Computed values

LaFeNb₂O₇Cl in P4/mmm by r²SCAN-L -> net moment 0.34 μB per atom
CoMn2VO6 in R3 by hybrid DFT (HSE06) (remark: doubtful) -> largest spin moment on one atom 4.270 μB
HfFeIr₂Co₂Ga₂ in P4̄m2 by PET-OMat-S (machine-learned potential) (remark: doubtful: it relaxed to a cell whose proportions differ from the given one's by over 8%) -> shear modulus (Hill average) 48.29 GPa, Young's modulus (Hill average) 134.0 GPa, elastic constant C11 290.1 GPa, elastic constant C12 103.3 GPa, elastic constant C13 196.6 GPa, elastic constant C33 225.8 GPa
TiSSe, 2D sheet, in-plane uniaxial ε = +1%, ⊥ shortest lattice translation by hybrid DFT (HSE06) -> work function 5.33 eV
Pb₂Zn₂S₃Te in Amm2, at the lattice parameters of Pb₂Cd₂S₃Te by DFT-LDA -> computed smallest direct gap 1.159 eV
W₄Ni in I4/m by DFT (PBEsol) -> density of states within about 0.2 eV of the Fermi level 0.943 states/eV per atom
AgVF6 in R-3 by WC -> volume 14.6 Å³ per atom
ordered Ga₀.₅Al₀.₅As in P3m1 by evGW0@PBEsol -> computed smallest direct gap 1.723 eV